DFT results

We ran PET-OMat-S (machine-learned potential) on NaVO2S (P4/mmm) and found that its Hill shear modulus is 74.71 GPa, its Hill Young's modulus EH is 184.7 GPa, its C11 is 318.9 GPa, its C12 is 85.43 GPa, its C13 is 32.62 GPa and its C33 is 173.7 GPa.

When Pt8GeSi3 (P2/m) is calculated with PET-OMAD-S (machine-learned potential), the Hill shear modulus is 54.38 GPa and the Hill Young's modulus EH is 150.3 GPa.

We ran PET-OMat-S (machine-learned potential) on the Ag-Cu-Al compound AgCuAl (P3m1) and found that its Hill shear modulus is 32.13 GPa, its Hill Young's modulus EH is 87.67 GPa, its C11 is 146.3 GPa, its C12 is 91.44 GPa, its C13 is 76.30 GPa and its C33 is 189.3 GPa.

When In3AlPSb3 (Pmm2) is calculated with PET-OMAD-S (machine-learned potential), the Hill shear modulus is 22.75 GPa and the Hill Young's modulus EH is 58.82 GPa.

We ran PET-OMat-S+D3(BJ) (machine-learned potential) on InGaSeTe (P-6m2) and found that its Hill shear modulus is 16.32 GPa, its Hill Young's modulus EH is 41.06 GPa, its C11 is 65.89 GPa, its C12 is 21.37 GPa, its C13 is 12.97 GPa and its C33 is 39.08 GPa.

We ran PET-OMAD-S (machine-learned potential) on the scandium gallium aluminum nitride Sc4Ga3AlN8 (Pm) and found that its Hill shear modulus is 43.73 GPa, its Hill Young's modulus EH is 117.8 GPa, its ν_VRH is 0.347, its polycrystalline P-wave velocity is 6.508 km/s, its transverse elastic wave velocity in the polycrystal is 3.148 km/s and its Debye temperature from elastic wave velocities is 454.9 K.

We ran EAM (force field) on the Fe-Pt-Pd compound Fe2PtPd (Pmmm) and found that its Hill shear modulus is 57.67 GPa and its Hill Young's modulus EH is 156.9 GPa.

When the bismuth ruthenium iron oxide Bi2RuFeO6 (R3) is calculated with PET-OMat-S (machine-learned potential), the Hill shear modulus is 32.87 GPa, the Hill Young's modulus EH is 89.22 GPa, the C11 is 187.4 GPa, the C12 is 127.9 GPa, the C13 is 70.91 GPa and the C33 is 104.4 GPa.